Calculated properties

compound & functional & remark & result \\
\hline
amorphous 69.3ZrO$_{2}$-13.6Y$_{2}$O$_{3}$-17HfO$_{2}$ (mol%) & r2SCAN & a learned potential made the glass & static dielectric constant 22.6 \\
amorphous As$_{30}$Te$_{49}$Se$_{21}$ & r²SCAN with HSE06's shift & a learned potential made the glass & refractive index at 1550 nm 4.048 \\